DFT results

Q: What does r2SCAN give for Nb substituting for Ta (next to 4 Co and 8 Ru) in Ta2Ru5Co [P4/mmm] (25% Nb)?
A: The density of states within about 0.4 eV of the Fermi energy is 1.082 states/eV per atom.

Task: estimate the HSE12s result for Sn substituting for Al in MoPd6Al [P4/mmm] (1 in 4).
Answer: density of states within about 0.4 eV of the Fermi energy 0.305 states/eV per atom, spin polarization near the Fermi level 42.96 % and max. atomic spin moment m<sub>s</sub> 1.741 Bohr magnetons

Task: estimate the r2SCAN result for a free-standing 2D crystal of CaMnCl4 [No. 10] (1L).
Answer: EA 3.66 eV

Task: estimate the HISS result for the Rb<sub>2</sub>NaMnH<sub>6</sub> (11-20) surface [P-3m1, no. 164] (5.9-Å-thick slab) (remark: doubtful: the result may have an error that comes from the set-up or the analysis).
Answer: max. atomic spin moment m<sub>s</sub> 1.755 Bohr magnetons

Q: What does HSE06 give for Nb<sub>4</sub>InC<sub>2</sub>P [P-6m2, no. 187] (remark: doubtful: it includes the strain energy of another functional's geometry)?
A: The formation energy per atom is -0.78 eV atom⁻¹.

Task: estimate the SG4 result for a Pb atom occupying a Ga lattice site in alpha-AgGaO<sub>2</sub> [R-3m, no. 166] (1 out of 13) (remark: doubtful: it includes the strain energy of another functional's geometry).
Answer: ΔE<sub>sub</sub> 3.79 eV

Q: What does HSE06 give for a neutral vacancy on the C sublattice (next to 2 Hf and 4 Ti) in Ti<sub>3</sub>Hf<sub>2</sub>C<sub>2</sub>N<sub>3</sub> [Imm2, no. 44] (50-atom supercell)?
A: The density of states within about 0.4 eV of the Fermi energy is 0.268 states/eV per atom.

Task: estimate the r2SCAN result for a neutral vacancy on the Ga sublattice in BaAg<sub>2</sub>GaGe [P4/nmm, no. 129] (30-atom supercell).
Answer: mean outward NN displacement Δr around the defect 0.045 Å and maximum displacement of a host atom from its unrelaxed position 0.279 Å

Q: What does r2SCAN give for the Mg<sub>2</sub>Au<sub>2</sub>Ag<sub>3</sub> (100) surface [C2/m, no. 12] (4.4-Å-thick slab)?
A: The specific surface energy is 1.13 J/m².

Task: estimate the HSE06 result for the (100) surface of Ga5P2As2Sb [C2] (17.9 Å film) (remark: doubtful: it includes the strain energy of another functional's geometry).
Answer: specific surface energy 1.05 J/m²

Q: What does r2SCAN give for the BaRu<sub>2</sub>O<sub>6</sub> (11-20) surface [P-31m, no. 162] (5.3-Å-thick slab)?
A: The specific surface energy is 0.56 J/m².

Q: What does rev-vdW-DF2 give for a Ti atom occupying a Hf lattice site (13-fold site) in Hf<sub>4</sub>RhAu [P4/mmm, no. 123] (1 out of 16)?
A: The density of states within about 0.4 eV of the Fermi energy is 0.611 states/eV per atom.

Q: What does sX-LDA give for the SrPdTe (11-20) surface [P-6m2, no. 187] (9.2-Å-thick slab)?
A: The calculated E<sub>g</sub> (direct) is 1.065 eV.

Task: estimate the r2SCAN result for the TbCuSb<sub>2</sub> (100) surface [P4/nmm, no. 129] (4.3-Å-thick slab) (remark: doubtful: the cell isn't fully relaxed).
Answer: work function Φ 4.41 eV

Task: estimate the HSE06 result for the TiRu<sub>3</sub>Al<sub>2</sub> (010) surface [Cmmm, no. 65] (19.0-Å-thick slab).
Answer: work function Φ 4.71 eV

Q: What does r2SCAN give for a Ge atom occupying an Al lattice site (site 1 of 2) in Ga<sub>2</sub>AlAs<sub>3</sub> [R3, no. 146] (1 out of 8)?
A: The calculated largest E<sub>g</sub> near the Fermi energy is 1.067 eV and the calculated energy gap between occupied and unoccupied states is 0.000 eV.

Task: estimate the r2SCAN result for Cs<sub>2</sub>SiH<sub>6</sub> [P-3m1, no. 164].
Answer: formation energy per atom -0.26 eV atom⁻¹

Q: What does N12 give for a neutral tantalum vacancy (site 2 of 2) in Ta2WVS8 [No. 156] (36-atom supercell)?
A: The density of states within about 0.4 eV of the Fermi energy is 0.463 states/eV per atom, the spin polarization near the Fermi level is -9.76 % and the max. atomic spin moment m<sub>s</sub> is 0.795 Bohr magnetons.

Task: estimate the AM05 result for the Ti<sub>3</sub>Cu<sub>4</sub>Si<sub>2</sub> (10-10) surface [P-62m, no. 189] (15.7-Å-thick slab).
Answer: work function Φ 3.34 eV

Task: estimate the r2SCAN result for a neutral vacancy on the Ge sublattice in La<sub>5</sub>Co<sub>2</sub>Ge [Fmmm, no. 69] (32-atom supercell).
Answer: mean outward NN displacement Δr around the defect 0.068 Å and maximum displacement of a host atom from its unrelaxed position 0.196 Å

Task: estimate the PBEsol+DMFT result for V<sub>3</sub>Mn<sub>2</sub>Co [P4/mmm, no. 123].
Answer: largest screened d-shell local moment in the paramagnetic phase 0.700 Bohr magnetons, largest instantaneous d-electron local moment 1.870 Bohr magnetons and quasiparticle mass enhancement 1.740

Q: What does PBEsol give for FeAlO<sub>4</sub> [I4<sub>1</sub>md, no. 109] (remark: not the ground state; without LO-TO splitting)?
A: The highest phonon wavenumber at q = 0 (without LO–TO splitting) is 774 1/cm.

Q: What does HSE06 give for the YSc<sub>2</sub>ZrSb<sub>2</sub> (100) surface [I4mm, no. 107] (4.2-Å-thick slab) (remark: doubtful: it includes the strain energy of another functional's geometry)?
A: The specific surface energy is 1.27 J/m².

Q: What does optB88-vdW give for a Pb atom occupying a Si lattice site (5-fold site) in Mg<sub>5</sub>Si<sub>3</sub> [I4/mcm, no. 140] (doped with 4.17% lead)?
A: The density of states within about 0.4 eV of the Fermi energy is 0.360 states/eV per atom.

Task: estimate the PBEsol result for BaSrTiSnO<sub>6</sub> [F-43m, no. 216] (remark: doubtful: the cell and its end members may not have kept one structure).
Answer: mixing enthalpy with respect to Fm-3m Ba<sub>2</sub>TiSnO<sub>6</sub> and Fm-3m Sr<sub>2</sub>TiSnO<sub>6</sub> 4.017 meV atom⁻¹

Task: estimate the r2SCAN result for the Ti<sub>5</sub>WCo<sub>4</sub> (110) surface [P4/mmm, no. 123] (6.4-Å-thick slab).
Answer: density of states within about 0.2 eV of the Fermi energy 0.854 states/eV per atom

Q: What does PBEsol give for the (010) surface of BaI2O6 [C2/c] (7.9 Å film)?
A: The EA is 3.36 eV.

Task: estimate the r2SCAN result for Ba<sub>2</sub>Ru<sub>3</sub>O<sub>10</sub> [C2/m, no. 12].
Answer: atomic volume 14.1 Å³/atom

Q: What does r²SCAN+D3(BJ)-ATM give for mullite-type Bi<sub>2</sub>Al<sub>4</sub>O<sub>9</sub>?
A: The calculated largest E<sub>g</sub> near the Fermi energy is 3.285 eV and the calculated energy gap between occupied and unoccupied states is 3.285 eV.

Q: What does HSE06 give for a neutral vacancy on the Pt sublattice in Ca<sub>2</sub>Pt<sub>3</sub>Zn [R-3m, no. 166] (24-atom cell, chemical potentials of the pure elements) (remark: doubtful: it includes the strain energy of another functional's geometry)?
A: The energy of formation is 2.69 eV.

Q: What does r2SCAN give for a Fe atom occupying a Ni lattice site (next to 3 Ge and 3 Si) in Pt<sub>4</sub>Ni<sub>4</sub>Ge<sub>5</sub>Si<sub>3</sub> [Cm, no. 8] (1 out of 8)?
A: The ΔE<sub>sub</sub> is 0.57 eV.

Q: What does r2SCAN give for Sn substituting for Al (2-fold site) in BaMn2Al9 [P6/mmm] (11.1% Sn)?
A: The density of states within about 0.4 eV of the Fermi energy is 0.358 states/eV per atom, the spin polarization near the Fermi level is -47.21 %, the total magnetic moment per cell is 3.054 Bohr magnetons and the max. atomic spin moment m<sub>s</sub> is 1.887 Bohr magnetons.